Calculated properties

CaAg2MgF6 (P2_1/c)
functional: DFT (r2SCAN)
energy separation ΔE to the next valence band: 0.00 eV

BaSnH2Cl8 (P-1)
functional: r²SCAN+rVV10
energy separation ΔE to the next valence band: 0.21 eV

BeSnCl4 (Pmn2_1)
functional: r²SCAN+rVV10
energy separation ΔE to the next valence band: 0.03 eV

Tl2AtBr (R-3m)
functional: r²SCAN+rVV10
energy separation ΔE to the next valence band: 0.90 eV

CsK2Na3Br6 (C2/m)
functional: r²SCAN+rVV10
energy separation ΔE to the next valence band: 0.00 eV

RaBAsO5 (P3_121)
functional: DFT (r2SCAN)
energy separation ΔE to the next valence band: 0.41 eV

AgAsOF4 (P2_1/c)
functional: DFT (r2SCAN)
energy separation ΔE to the next valence band: 0.00 eV

Sr2As6O11 (P1)
functional: DFT (r2SCAN)
energy separation ΔE to the next valence band: 0.28 eV